Computed values

DD-r²SCAN predicts that C on O's site next to W on Hf's site in monoclinic HfO2 (space group P21/c) (in its lowest form at each charge) (remark: not checked against measurements) has a relaxation volume ΔV_rel of the 0 charge state of -0.3 Å³, a slope of the defect formation energy versus biaxial strain in the (001) plane (tensile positive) for charge state 0 of 27 meV/% and a slope of defect formation energy vs. axial tensile strain, uniaxial stress in the [100] direction, q = 0 of 6 meV/%.
HSE06 predicts that the Ge_Al–Oᵢ complex in corundum (alumina) (ground-state configuration in each charge state) (remark: not checked against measurements) has a V_rel (q = -3, EF = VBM) of 24.9 Å³, an Ω_rel for q = -3 with EF at the conduction-band minimum of 0.2 Å³, a linear strain dependence of the formation energy under in-plane biaxial tension on (001), defect charge -3, Fermi level pinned at the valence band edge of -951 meV/%, a strain derivative of the defect formation energy for uniaxial stress along [100] (tensile strain positive), charge state -3, EF at the VBM, minimum over defect orientations of -367 meV/% and a max. dE_f/dε over orientations (uniaxial stress ∥ [100], tensile ε > 0, q = -3, EF = E_VBM) of -306 meV/%.
r²SCAN predicts that the C_Si–N_C complex in 4H-silicon carbide (ground-state configuration in each charge state) (remark: not checked against measurements) has a relaxation volume ΔV_rel of the 0 charge state of -7.4 Å³, a slope of the defect formation energy versus biaxial strain in the (001) plane (tensile positive) for charge state 0 of 115 meV/%, a minimum ∂E_form/∂ε over orientations, uniaxial tension along [100] with lateral relaxation, charge state 0 of -13 meV/% and a strain sensitivity of the defect formation energy under [100] uniaxial tensile stress, signed maximum over orientations (q = 0) of 163 meV/%.